{"formula": "monoclinic YIrO4 (001) surface", "sg": "P2_1/c", "case": "7.2 Å thick film", "xc": "SCAN+rVV10", "electron affinity (EA) [eV]": 4.93}
{"formula": "monoclinic RbGeF2Cl (010) surface", "sg": "P2_1/m", "case": "15.0 Å thick film", "xc": "HISS", "electron affinity (EA) [eV]": 1.84}
{"formula": "rhombohedral K2Na2HgAs2 (11-20) surface", "sg": "R-3m", "case": "13.3 Å thick film", "xc": "r2SCAN meta-GGA", "electron affinity (EA) [eV]": 2.46}
{"formula": "monoclinic HfTeSe4", "sg": "C2/m", "case": "two-dimensional (2D) nanosheet, 2-layer", "xc": "rVV10", "electron affinity (EA) [eV]": 4.89}